a Ga dangling bond (backed by two As and one O) with added S near the interface of Al2O3 on cation-terminated In0.5Ga0.5As(001), 0.4 Å into the In0.5Ga0.5As from interface 1, the upper cation-terminated (001) face of In0.5Ga0.5As against Al2O3
functional: HSE
remark: one site in one model; one charge is only metastable; a lower structure may be missing; the passivant also bonds to other atoms; this method missed its lab check
thermodynamic charge transition level ε(+1/0) referenced to the In0.5Ga0.5As valence band maximum: 0.89 eV
thermodynamic charge transition level ε(0/-1) referenced to the In0.5Ga0.5As valence band maximum: -0.15 eV